DFT (r2SCAN) run on geikielite (MgTiO3) [R-3], on the r2SCAN+rVV10 structure (remark: of the electrons alone, at long wavelengths) finished: refractive index = 2.09, birefringence = 0.271 [experimental value: refractive index = 2.19 (geikielite (hexagonal), mean index)]
r²SCANh run on Cs3Cu2I5 [Pnma], on the r2SCAN+rVV10 structure finished: calculated least direct gap = 3.77 eV [experimental value: band gap = 3.8 eV (single crystal)]